{"formula": "PoO2", "sg": "Fm-3m, cubic", "case": "(211) slab", "xc": "r2SCAN+rVV10", "remark": "perhaps lowered by a distortion", "specific surface energy [J m-2]": 0.84}
{"formula": "Pd6Ag3Sb", "sg": "P21/m, monoclinic", "xc": "r2SCAN meta-GGA", "modulus of rigidity [GPa]": 39, "Young's modulus [GPa]": 106}
{"formula": "Ba4Hf3O10", "sg": "I4/mmm, tetragonal", "xc": "r2SCAN meta-GGA", "cell volume per atom [Å^3/atom]": 15.5}
{"formula": "SrBi2", "sg": "P21/m, monoclinic", "xc": "r2SCAN+rVV10", "intraband plasma frequency for a-axis polarisation [eV]": 2.20, "ħω_p,b [eV]": 2.72, "ωp,c [eV]": 1.42, "ωp (maximum over directions) [eV]": 2.72}
{"formula": "Sr14Nb6O29", "sg": "P1, triclinic", "xc": "HSE06 hybrid DFT", "computed Eg [eV]": 5.07}
{"formula": "Sc4Se3S2", "sg": "C2/m, monoclinic", "xc": "GGA-PBEsol", "magnetic moment per atom [μB/atom]": 0.00}
{"formula": "K2Se2O7", "sg": "C2/c, monoclinic", "xc": "HSE06+D3", "computed minimum direct band gap [eV]": 5.64, "ρ [g/cm3]": 3.28, "formation energy ΔEcp relative to the most competing phases [meV per atom]": -24}
{"formula": "Al4GeO8", "sg": "C2/m", "xc": "HSE06 hybrid DFT", "optical dielectric constant": 2.97, "frequency of the softest optical mode at the Brillouin-zone center [cm^-1]": 174, "highest Γ-point phonon frequency including LO–TO splitting [cm^-1]": 952}
{"formula": "Na2SO3", "sg": "P-3, trigonal", "xc": "r2SCAN+U+rVV10", "a-axis lattice thermal conductivity κ_lat at 300 K (r2SCAN+U, phonon BTE) [W/(m·K)]": 1.47, "lattice contribution to the thermal conductivity along b at 300 K (Peierls–Boltzmann equation, r2SCAN with a Hubbard U correction) [W/(m·K)]": 1.47, "r²SCAN+U Boltzmann transport lattice thermal conductivity κ_lat along [001] at 300 K [W/(m·K)]": 1.05, "r2SCAN+U BTE 4ph share of heat-carrying phonon scattering at T = 300 K [%]": 36.1, "r2SCAN+U BTE phonon MFP at 50% thermal conductivity accumulation at 300 K [nm]": 5.3, "average κL at 300 K without isotope scattering (r2SCAN+U, phonon BTE) [W/(m·K)]": 1.33}
{"formula": "YBO2Se", "sg": "Cmc21, orthorhombic", "xc": "r2SCAN+rVV10", "ΔEf [eV per atom]": -2.72}
{"formula": "Li5MgIn2", "sg": "R-3m, rhombohedral", "case": "spin-orbit: if heavy", "xc": "r2SCAN meta-GGA", "r2SCAN resistivity of a square wire of width 8 nm at 300 K, including any spin-orbit correction [μΩ·cm]": 22.9}
{"formula": "K3As", "sg": "P63cm, hexagonal", "xc": "r2SCAN+rVV10", "ρ [g/cm3]": 2.20, "cohesive energy (E_coh) [eV per atom]": 1.93, "lab value": "K3As (hexagonal, P63/mmc): density 2.14 g/cm³ (calculated from crystal structure)"}